Computed values

[r²SCAN+rVV10] HfGeO4 in I41/a, Sr substituting for Hf, 1 in 4: total spin magnetic moment of the cell = 2 μ_B, maximum local spin moment = 0.272 μ_B
[DFT (LDA)] rhombohedral Sr3Sc4O9 in #146, K dopant on a Sr site (site 3 of 3), 1 in 6 (remark: doubtful: the moment doesn't fit the electron count, so bands are partly filled on this k-mesh): total spin magnetic moment of the cell = 0.882 μ_B, maximum local spin moment = 0.210 μ_B
[DFT-PBEsol] h-YInO3, Li dopant on an In site, 1 in 6: total spin magnetic moment of the cell = 2 μ_B, maximum local spin moment = 0.364 μ_B
[DFT-r2SCAN] YSc4In3N8 in P2/m, C substituting for N (next to 4 In and 2 Sc), 1 in 16 (remark: doubtful: the moment doesn't fit the electron count, so bands are partly filled on this k-mesh): total spin magnetic moment of the cell = 0.830 μ_B, maximum local spin moment = 0.320 μ_B